First-principles data

the product complex of the gas-phase protolysis Ni(Me-amd)2 + HI → Ni(Me-amd)I + HMe-amd, singlet; HMe-amd: N,N'-dimethylacetamidine, Me-amd: N,N'-dimethylacetamidinate / ωB97X-D3(BJ) / H-N bond distance (bond that forms during the reaction) 1.02 Å / Mayer bond order for the hydrogen–nitrogen bond established in the course of the reaction 0.94
transition state (TS) of the gas-phase silylation Sb(N(CH3)2)3 + SiH4 → Sb(N(CH3)2)2(SiH3) + HN(CH3)2, via the spin-singlet route / ωB97X-D3(BJ) / H···N separation in the nascent bond 1.24 Å / H–N Mayer bond order (forming bond) 0.43
gas-phase reactant complex of Sn(N(CH3)2)4 + N2H4 -> Sn(N(CH3)2)3(NH2NH) + HN(CH3)2 (protolysis), singlet spin state / ωB97X-D3(BJ) / H-N bond distance (bond that forms during the reaction) 2.17 Å / Mayer bond order for the hydrogen–nitrogen bond established in the course of the reaction 0.02
product complex (PC) of the gas-phase protolysis reaction Mo(N(CH3)2)4 + HI → Mo(N(CH3)2)3I + HN(CH3)2, singlet spin state / ωB97X-D3(BJ) / H-N bond distance (bond that forms during the reaction) 1.02 Å / Mayer bond order for the hydrogen–nitrogen bond established in the course of the reaction 0.92